DFT-HSE06 gives BaBi2In3 (space group C2/m) (remark: doubtful: it includes the strain energy of another functional's geometry) a heat of formation of -0.36 eV atom⁻¹.